DFT results

LiNCO (R-3) by r2SCAN -> crystal density 1.547 g/cm3, ⟨d_NN⟩ 1.417 angstrom, a 14.36 angstrom, c 5.296 angstrom, mean Li-site bond distance (CN = 2) 2.117 angstrom